LAK on r²SCAN geometries predicts that MgZnO2 (Pmc21) with Al on 12.5% of the Mg sites (2.6×10²¹ cm⁻³) (ordered alloy, periodic array of neutral dopants, at the undoped r2SCAN lattice, no spin-orbit coupling) (remark: the same calculation in HSE06 missed its lab check) has a calculated energy gap change of the dopant-free host with an equal number of excess electrons in a homogeneous neutralizing background of -0.029 eV, an absorption-edge blueshift for the pristine host with as many added electrons and a uniform compensating background of 1.556 eV, a Drude effective mass of the pure host with as many conduction electrons on a homogeneous positive background of 0.595 m_e and an unscreened free-carrier plasma energy of the undoped crystal with as many electrons and a uniform neutralising background of 2.48 eV.

RPBE on r²SCAN geometries gives Ti_Ta in a-Ir45Ta55 (averaged over sites) (remark: the same calculation in r2SCAN missed its lab check; a learned potential made the glass; only 2 sites gave a value; sites were chosen for an easy hop of the host's atom) an excess activation energy of vacancy-mediated hopping over Ta's own (hop barrier difference less vacancy binding) of -0.19 eV.

HSE06 on r²SCAN geometries gives an added Y atom in a-Si:H (H content 10 at.%) (in charge state +1, E_F = (E_VBM + E_CBM)/2, averaged over the most favourable site per cell) (remark: not checked against measurements; a learned potential made the glass; the glass settled further in some cells) a solution energy (atomic Y reference) of -5.20 eV.

r²SCAN on HSE06 geometries gives the (N_O–V_Mg) defect complex in MgO (charge -1, spin 1, about C2v symmetry, nucleus: O with 6 Mg at 2.09 to 2.11 Å, 3.01 Å from the atom with the most spin, mean of 2 alike) (remark: the sign means little, as η is near 1) an e²qQ/h for ¹⁷O of -0.33 MHz.

DFT-HSE06 predicts that Pd_Zn in ZnO (charge 0, spin 1, about Cs symmetry, nucleus: O with 4 Zn at 1.98 to 2.00 Å, 3.06 Å from the atom with the most spin) has a ¹⁷O principal hyperfine coupling constant (smallest in magnitude) of -3.94 MHz, a ¹⁷O HFC principal value A_ii (second largest in magnitude) of -4.01 MHz, a ¹⁷O A-tensor eigenvalue of largest magnitude of -7.94 MHz and a core-polarization contribution to the ¹⁷O isotropic hyperfine coupling constant of 0.84 MHz.

r²SCAN+rVV10//rev-vdW-DF2 predicts that the CCHCHCO* fragmentation step giving CHCHC* + CO* on an Ir(100) slab (remark: the same calculation in rev-vdW-DF2 missed its lab check) has an E_TS − E_IS, with the adsorbed reactant as initial state of 0.75 eV.

rev-vdW-DF2 predicts that *CHNH2 → *NH2 + *CH on the Al-terminated (100) facet of NiAl has a carbon-nitrogen distance in the activated complex (bond being broken) of 2.37 Å, an abs(ν_imag) at the TS, rigid slab of 293 1/cm, a q_ads(TS), net Bader charge of -1.92 e and a ZPE difference between transition state and initial state of -0.14 eV.

DFT-HSE06 gives Lu on Hf's site next to Ti on Hf's site in monoclinic HfO2 in P21/c (charge +1, spin 1, about C1 symmetry, nucleus: Lu with 7 O at 2.14 to 2.30 Å, part of the defect, 3.88 Å from the atom with the most spin) a Voronoi atomic spin population ρ of -0.004 electrons, an atomic s spin population ρ_s (PAW sphere) of -0.001 electrons, a p-projected spin magnetization within the atom's PAW sphere of -0.002 electrons, a N_d↑ − N_d↓ in the atom's PAW sphere of -0.008 electrons and a f component of the site's PAW-sphere spin magnetisation of 0.004 electrons.

DFT-r2SCAN gives an In atom (neighbours O at 1.99, 2.04, 2.08 and 2.14 Å; nearest metal Ga at 3.19 Å; 2.4 Å from the defect) at an O vacancy (charge +2; the missing O was bonded to 2 In and 1 Ga; nearest metals Ga at 2.1 Å, In at 2.3 Å, In at 2.4 Å, In at 3.4 Å and In at 3.6 Å) in amorphous InGaO_x (In/Ga = 2/1) (remark: not checked against measurements; a learned potential made the glass; without the cell's charged background, about 0.2 eV higher per unit of positive charge; with the core hole its sign may differ) an initial-state In 1s core-level shift (CLS) from the mean In binding energy in the defect-free film of 0.21 eV and an initial-state In 1s core-level shift (CLS) from the same atom's binding energy in the pristine structure of 0.61 eV.

HSE06 (relaxed in HSE06) predicts that one H sitting in an O vacancy of amorphous Ga-Zn oxide having Ga:Zn = 5:1 (averaged over sites) (remark: a learned potential made the glass; not checked against measurements; the RPA puts such levels lower in energy; at some sites another trap is over 1 eV lower) has a (+/-) transition level below the conduction band of -0.05 eV and a CTL (+1/-1) depth from the CBM, including any downhill hop at each charge of -0.14 eV.

r²SCAN on HSE06 geometries predicts that the (F_O–Mg_Ti) defect complex in anatase TiO2 (charge 0, spin 1/2, about C2v symmetry, nucleus: O with 3 Ti at 1.92 to 2.00 Å, 2.7 Å from the atom with the most spin, mean of 4 alike) (remark: this charge is never the stable one; in a test radical the isotropic part was over 25% off the all-electron value) has a ¹⁷O A_iso of -11.5 MHz and an A_dip(¹⁷O) (A∥ = A_iso + 2A_dip) of -7.87 MHz.

r²SCAN+rVV10 gives a gain peak (mostly the umbrella of CH3 bonded to two Mo and Pt) in the infrared difference spectrum (after less before, reacting groups only, field normal to the surface, 20 cm-1 line width) of the step Pt(MeCp)Me3 → Pt(MeCp)Me2* + Me* on bare Mo(110) (1.1 nm² cell) (remark: not checked against measurements; other bonds also changed, which the equation doesn't show; the product may have lower forms) an integrated absorption intensity A gained per cell, as for one IR line of equal height of 2.7 km/mol.

r²SCAN+rVV10 gives the band of the C-H stretch of CH3 bonded to C (the highest in wavenumber of 3 such; 2 modes per cell) at the reacting site after the step Cu(acac)2 → Cu(acac)* + acac* on bare Ru(0001) (1.0 nm² cell) (remark: such values missed their lab check in r2SCAN+rVV10; the product may have lower forms) an intensity-weighted mean harmonic frequency of 2990 1/cm, an anharmonic frequency (Morse estimate) of 2811 1/cm and a vibrational wavenumber in the harmonic approximation with hydrogen exchanged for deuterium of 2179 1/cm.

HSE06 (partly with r²SCAN force constants) + T-matrix and Boltzmann transport gives B_In in bixbyite In2O3 (boron relaxed away from the ideal C2 indium position, +2 charged defects at 1×10²⁰ per cm³, scattering by free carriers omitted) (remark: the same calculation in r2SCAN missed its lab check on dopants that give free carriers; the defect's scattering is probably a little low) a κ_L at 200 K of 13.9 W/m-K, a κ_L at 400 K of 7.36 W/m-K and a κ_L at 600 K of 5.31 W/m-K.

PBE0-D3(BJ)//ωB97X-D3(BJ) predicts that the gas-phase dissociation SnCl3(hfac) → SnCl2(hfac) + Cl (hfac: hexafluoroacetylacetonato) (remark: not checked against measurements) has a BDE(0 K) of 3.33 eV.

HSE06 at r²SCAN's lattice gives Hf on Zr's site next to N on O's site in monoclinic ZrO2 in P21/c (charge +4, at a 3-fold site of O, C1 symmetry) an interatomic distance d_N–O from the defect N, averaged over 2 adjacent O atoms of 1.344 Å.

DFT-HSE06 gives the (C_Si–V_Si) defect complex in alpha-quartz SiO2 (charge -3, spin 1/2, about C1 symmetry, nucleus: C with 3 O at 1.20 to 1.35 Å, part of the defect, 8.78 Å from the atom with the most spin) (remark: HSE06, which gave the structure, may spread the hole too far) a smallest-magnitude principal value of the ¹³C hyperfine tensor of -0.04 MHz, a ¹³C hyperfine tensor eigenvalue with the second-largest absolute value of -0.09 MHz, a principal ¹³C hyperfine coupling constant of largest magnitude of 0.13 MHz and a core-polarization correction to the ¹³C Fermi-contact hyperfine coupling of 0.00 MHz.

DFT-HSE06 gives the (Al_Ga–Ti_Ga) defect complex in monoclinic Ga2O3 (charge 0, spin 1/2, on the Ga site with 6 O at a mean 2.00 Å and the Ga site with 6 O at a mean 2.00 Å, about C1 symmetry, nucleus: Ga with 4 O at 1.83 to 1.87 Å, 3.44 Å from the atom with the most spin) a ⁶⁹Ga quadrupole coupling constant of 15.3 MHz, an electric field gradient asymmetry parameter of 0.78 and a Voronoi atomic spin population ρ of 0.001 electrons.

ωB97X-D3(BJ) gives gaseous NbCl4(NEtMe) (name: tetrachloro(ethylmethylamido)niobium) a minimum Nb–Cl distance between central atom and ligand of 2.298 Å, a longest center-to-ligand Nb–Cl distance of 2.340 Å, a r(Nb-N) of 1.878 Å, a narrowest Cl–Nb–Cl angle of 87 degrees, a ∠(Cl–Nb–Cl)_max of 170 degrees and a min ∠Cl-Nb-N of 95 degrees.

a mean-field microkinetic model on rev-vdW-DF2 (worse than guessing on published processes) predicts that thermal ALD of CoSi2 on Co/Si-terminated CoSi2(110) from Co(tmeda)Cl2, then SiHCl3, then H2 (doses: 10 Pa for 2 s then 100 Pa for 10 s then 100 Pa for 10 s, with 5 s purges, tmeda: tetramethylethylenediamine) (remark: this model missed its lab check; growth from the precursor alone may be false; the model has no sink for the precursor's carbon, so any that stays limits growth; some by-products' volatility is assumed; self-limited growth, off the film's composition, with solid Si3N4 favoured) has a net Co atom uptake per ALD cycle at 200 °C of 4.3 atoms/nm² and a net Si atom uptake per ALD cycle at 200 °C of 4.4 atoms/nm².

transition-state theory on RPBE//r²SCAN+rVV10 predicts that the etch step (*Ge)2(*GeI)GeI + H2O(g) → (*Ge)2GeI(OH) + *GeHI (H2O breaking the Ge-Ge dimer bond) on Ge(100)-(2×1), with one I on each dimer atom (1.28 nm² cell) (remark: r2SCAN+rVV10 missed its lab check on barriers) has a common logarithm of the reaction frequency per free site in s⁻¹ at 25 °C, gas supplied at 1 Torr of -39.8, a common logarithm of the reaction frequency per free site in s⁻¹ at 250 °C, gas supplied at 1 Torr of -21.8 and a common logarithm of the reaction frequency per free site in s⁻¹ at 600 °C, gas supplied at 1 Torr of -12.1.

DD-r²SCAN predicts that the (Si_Hf–Si_Hf) defect complex in ZrHfO4 in Pc, No. 7 (atomically ordered alloy, global-minimum geometry for each charge state q) (remark: not checked against measurements) has a defect relaxation volume for q = 0 of -9.0 Å3, a slope of the defect formation energy versus biaxial strain in the (001) plane (tensile positive) for charge state 0 of -10 meV/% and a dE_f/dε (uniaxial stress ∥ [100], tensile ε > 0, q = 0) of -114 meV/%.

LAK on r²SCAN geometries gives Te-doped AlAs (F-43m, 6.25% of As sites substituted, 1.4×10²¹ cm⁻³) (periodically doped with neutral impurities, r2SCAN cell parameters from before doping, excluding SOC) (remark: the same calculation in HSE06 missed its lab check) a calculated doped-minus-undoped band gap difference using the host-like band edges of 0.006 eV.

rev-vdW-DF2 predicts that the band of the antisymmetric C-H stretch of CH3 bonded to N (the highest in wavenumber of 3 such; 2 modes per cell) at the reacting site after the step N-H* + Hf(NMe2)4 → N-Hf(NMe2)3* + HNMe2 on amorphous Si3N4 with surface NH2 (4.3 nm⁻²) and NH (4.3 nm⁻²) (A_cell = 1.2 nm²) (remark: such values missed their lab check in r2SCAN+rVV10; one small patch, and a learned potential made the glass; the product may have lower forms) has an intensity-weighted mean harmonic frequency of 3044 1/cm.